DD-RSH-CAM predicts that a N interstitial defect in orthorhombic GeSe has a minimum N–Ge interatomic distance in charge state +1 of 1.86 Å, a minimum N–Se interatomic distance in charge state -1 of 1.87 Å and a minimum N–Ge interatomic distance in charge state -3 of 1.85 Å.